Simulation summary

GaAuYMg in #216 by DFT-PBEsol -> lowest optical phonon at the zone centre (negative if imaginary) 87.34 cm⁻¹
CuSiO3 in #51 by B1WC (remark: not the ground state) -> net moment 0.20 μB/atom